orthorhombic NaSbO$_3$ (space group Cmcm, No. 63), +2% uniaxial strain along [010]
functional: optB88-vdW
remark: doubtful
hole eff. mass (directional harmonic avg.): 1.680 mₑ

tetragonal Sn$_2$InCu$_4$Sb (space group I4/mmm, No. 139)
functional: vdW-DF2
density of states N(E) averaged over approximately E$_F$ ± 0.2 eV: 0.517 states/eV per atom